DFT results

When fcc iron is calculated with DFT (r2SCAN), the largest atomic moment is 2.94 μB, the magnetisation is 2.71 T, the size of the spin polarisation at Fermi level is 65 % and the lead of parallel spins over the best other order is 288 meV per magnetic atom. As measured, Fe (Fm-3m) has an ordered moment of 0.7 μB (γ (fcc), for Fe, approximate, metastable γ-Fe at low temperature). As measured, Fe (fcc, Fm-3m) has a saturation moment per atom of 2.5 μB (film, metastable fcc, epitaxial, high-spin, lattice constant 3.65 A).
When Ba3Pd4 [Immm, orthorhombic] is calculated with DFT (r2SCAN), the net moment is 0.00 μB per atom.
When ScHf7TiN11 [Cm, monoclinic] is calculated with DFT-PBEsol, the energy of formation is -1.78 eV per atom.
We ran DFT (r2SCAN) on the (21-31) Ta2MnAl3 surface [R-3m, rhombohedral] and found that its surface energy is 2.26 J/m².
When Zr4TiN [C2/m, monoclinic] is calculated with DFT (r2SCAN), the calculated band gap is 0.00 eV.
When TlAlAs2S5 [P1] is calculated with DFT (r2SCAN), the bulk modulus is 18 GPa.
When NaMgZnBeScSe5 [P1, triclinic] is calculated with DFT (r2SCAN), the bulk modulus is 56 GPa.
When the (100) NaCa3SiS3 surface [Pban, orthorhombic] is calculated with DFT (r2SCAN), the surface energy is 0.51 J/m².
When Be2Ga2Al4O11 [C2/c] is calculated with TASK, the calculated excess of the least direct gap over the band gap in TASK is 0.00 eV.
We ran r²SCAN+rVV10 on the (100) ordered Sr0.75Ca0.25O surface [Pm-3m, cubic] (remark: from the mean of two faces 0.6 eV apart) and found that its semilocal electron affinity is 0.19 eV and its semilocal ionisation energy is 3.96 eV.
When the (112) surface of La6Rh5 [Pnnm] is calculated with DFT (r2SCAN), the surface energy is 1.01 J/m².
When Ag3B5O9 [P2_12_12_1, orthorhombic] is calculated with DFT (r2SCAN), the bulk modulus is 81 GPa.